Simulation summary

Calculations on LaLuMg<sub>3</sub>Sc (I4/mmm, tetragonal) with r²SCAN yield a volumetric mass density of 4.468 g/cm3, a ⟨d<sub>NN</sub>⟩ of 3.216 Å, a length of lattice vector a of 5.264 Å, a c-axis lattice parameter of 23.16 Å and an avg. 1NN shell distance (Mg site) of 3.433 Å.